PBE0-D3(BJ) on r²SCAN+rVV10 geometries run on amorphous SiO2 with one OH group per six Si atoms (Si36O75H6 model), reaction Si-O + HBr → Si-Br + H-O of one molecule with one Si-O bond, at one 1.64 Å bond picked for a low transition state, with the attacked Si bonded to 4 O, and the leaving O to 2 Si at an angle of 125° to the bond (remark: the glass is a bond-switching model) finished: calculated gamma-point energy gap of the simulation cell before exposure to the molecule = 8.32 eV, calculated Γ-point band gap of the supercell in the pre-reaction complex = 7.42 eV, calculated Γ–Γ gap of the periodic cell in the product configuration = 7.46 eV
a mean-field microkinetic model on optB88-vdW//rev-vdW-DF2 (worse than guessing on published processes) run on ZrF4 → Al(CH3)3 → H2 thermal ALD cycle for ZrAl3 on Al-terminated D0₂₃-ZrAl3(110), doses: 10 Pa for 2 s then 100 Pa for 10 s then 100 Pa for 10 s, with 5 s purges (remark: this model missed its lab check; saturation is unsure, as dense layers rebuild the surface; growth, with solid C favoured; the amount may depend on the film's assumed reach; the co-reactant alone keeps depositing its own metal) finished: net GPC (Al, 400 °C) = 4.8 atoms/nm², net GPC (Zr, 400 °C) = 1.6 atoms/nm²
HSE06 at r²SCAN's lattice run on zinc monoselenide, nearest-neighbor Cl_Se–In_Zn pair, charge 0, Cs symmetry, local vibrational mode: the only one (remark: the structure may be metastable in r2SCAN) finished: harmonic wavenumber for a supercell of 64 lattice sites with single-k-point sampling = 270 cm⁻¹
r2SCAN run on amorphous oxide with a metal composition of In:Ga:Zn = 3:1:2, In atom (bonded to 5 O; to 6 O without the defect; 2.45 Å from the defect) at an O vacancy (charge 0; the missing O was bonded to 3 In and 1 Ga; nearest metals In at 1.5 Å, Ga at 1.8 Å, In at 2.3 Å, In at 2.4 Å and Zn at 3.0 Å) (remark: such values missed their lab check, which had only other elements; a learned potential made the glass; it may ionize in a larger cell) finished: ¹¹⁵In quadrupolar coupling constant C_Q = -125 MHz, EFG tensor asymmetry = 0.73
HSE06 run on cubic yttrium(III) oxide, Sn_Y, on the Y site with 6 O neighbours at a mean 2.28 Å, net spin 0 μB at charge -1 and 1 μB at charge -2 (remark: one charge is never the lowest (negative U); the host also self-traps holes; such values missed their lab check) finished: PL FWHM (0 K, hole capture, initial charge -2) = 0.47 eV
r²SCAN+rVV10 run on a free-standing (100) film of 6 cation layers cut from cubic (fluorite, Fm-3m) CeO2, with 3 HF taken up on each face per 29 Å² cell (remark: not checked against measurements; some molecules are loosely bound and turn easily; sensitive to the arrangement of H) finished: magnitude of the vacuum-level offset between the two faces = 0.00 eV, ionization energy shift with respect to the bare film (referenced to the bulk band edge, average of both faces) = 0.12 eV
r²SCAN+rVV10 run on Si0.5Ge0.5(100)-2×1 with one H saturating the dangling bond of each dimer atom, etch step (*Ge)(*GeH)(*Si)SiH + Cl2(g) → (*Ge)(*GeH)SiHCl + *SiCl (Cl2 breaking the Si-Si back bond), at the Si that starts bonded to H at 1.49, Si at 2.36, Ge at 2.40 and Ge at 2.45 Å, whose 2.36 Å bond breaks, 1.22 nm² cell (remark: one random arrangement of the alloy) finished: new silicon–chlorine bond length in the product, shorter of two = 2.07 Å, r(Si-Cl), longer new bond, product = 2.11 Å
transition-state theory on RPBE//r²SCAN+rVV10 run on slab of Ge(111) whose top-layer atoms are each capped with one H, etch step (*Ge)Ge(OH)3 + HF(g) → *GeH + GeF(OH)3(g) (HF breaking the last Ge-Ge back bond; once the site has reacted with 2 H2O), 1.25 nm² cell (remark: r2SCAN+rVV10 missed its lab check on barriers) finished: log10 of the forward rate per vacant site (s⁻¹) from the gas at a reactant partial pressure of 1 Torr and 25 °C = -25.4, log10 of the forward rate per vacant site (s⁻¹) from the gas at a reactant partial pressure of 1 Torr and 250 °C = -13.5, log10 of the forward rate per vacant site (s⁻¹) from the gas at a reactant partial pressure of 1 Torr and 600 °C = -7.0, log10 k (k in s⁻¹, reaction from the adsorbed state, 25 °C) = -19.4, log10 k (k in s⁻¹, reaction from the adsorbed state, 250 °C) = -5.8
RPBE//rev-vdW-DF2 run on Al(C2H5)3 adsorbed on Al/Sc-terminated Al3Sc(111) precovered with 3.4 N(CH3)2 per nm², 1.16 nm² cell (remark: a rough estimate, and no saddle) finished: penetration barrier through the adlayer, relative to the gas-phase molecule = 0.69 eV
HSE06 run on interstitial O near the interface of Al2O3 on GaN(0001), 5.1 Å into the amorphous Al2O3 from interface 2, the N face, (000-1), of GaN against Al2O3, bonded to 2 Al + 1 O at charge 0, bonded to 3 Al at charge -2 (remark: one site in one model; a metastable level; the defect moves or rebonds away from this site; its depth differs with its charge; this method missed its lab check) finished: energy of the 0/-1 transition level relative to the valence-band edge of GaN = 1.51 eV, (0/-1) charge transition level below the CBM of GaN = 1.70 eV, trap energy E_T − E_V for the 0/-1 transition, with respect to the a-Al2O3 valence band = 2.41 eV, E_CBM(a-Al2O3) − ε(0/-1) = 3.02 eV, energy of the -1/-2 transition level relative to the valence-band edge of GaN = 0.96 eV, (-1/-2) charge transition level below the CBM of GaN = 2.25 eV
rev-vdW-DF2 run on reaction Ni(EtCp)2* → Ni(cyclo[C(CHCH3)CHCHCHCH])(EtCp)* + H* on Al/Ni-terminated NiAl(110) precovered with 7.3 CH3 per nm², 1.64 nm² cell finished: C–H distance in the transition state, breaking bond = 1.72 Å, magnitude of the TS imaginary frequency with the slab atoms held fixed = 552 cm⁻¹, net QTAIM charge on the adsorbate in the transition state = 0.07 e, zero-point vibrational energy correction to the forward reaction barrier = -0.19 eV
harmonic transition-state theory on RPBE//rev-vdW-DF2 run on the reaction Rh(cyclo[CCH2CH2CHCHCH2CH2CH])(Cp)* → Rh(Cp)* + cyclo[CCH2CH2CHCHCH2CH2CH]* on Rh(100) (remark: the barrier may be too low, as DFT didn't follow the whole path; the barrier may be far too high, as the path may not begin at the reactant's lowest pose) finished: log10 k_b (s⁻¹ per site, unit coverages) at 300 °C = 0.3
RPBE-D3//r²SCAN+rVV10 run on PH3 adsorbed on Si(111) with monolayer OH termination of the top Si atoms, coverage 0.87 per nm², intact (remark: not checked against measurements; an idealized termination) finished: adsorption energy, defined as E(adsorbate/surface) − E(surface) − E(free adsorbate) = -0.26 eV
r2SCAN run on In2O3 with an amorphous structure, O atom (bonded to 3 In; 2.81 Å from the defect) at an O vacancy holding one H (charge +1; as H on metal; the missing O was bonded to 4 In; nearest metals In at 2.1 Å, In at 2.1 Å, In at 2.4 Å, In at 2.5 Å and In at 3.5 Å) (remark: not checked against measurements; a learned potential made the glass; without the cell's charged background, about 0.2 eV higher per unit of positive charge; with the core hole its sign may differ) finished: initial-state contribution to the O 1s binding energy shift from the average over O atoms in the defect-free film = 0.06 eV, initial-state contribution to the O 1s binding energy shift, referenced to the same atom with no defect present = 0.18 eV
optB88-vdW//rev-vdW-DF2 run on reaction Ni(CH2CHCH2)Cp(g) + 3/2 CH3OH(g) → Ni(s) + 8/3 CH3CHCH2(g) + 3/2 CO(g) (remark: this method missed its lab check, putting depositions too far uphill) finished: ΔE_elec of reaction = -0.11 eV, reaction free energy at 200 °C with each gas at 1 bar = -1.68 eV, reaction free energy at 300 °C with each gas at 1 bar = -1.98 eV, reaction free energy at 400 °C with each gas at 1 bar = -2.27 eV
r²SCAN on HSE06 geometries run on 4H-carborundum, nearest-neighbor Si_C–C_i pair, 4H polytype, charge +1, spin 1/2, on the quasi-cubic site of C, about Cs symmetry (remark: this charge is never the stable one) finished: total net spin on carbon atoms = 0.76 electrons, total net spin on silicon atoms = 0.24 electrons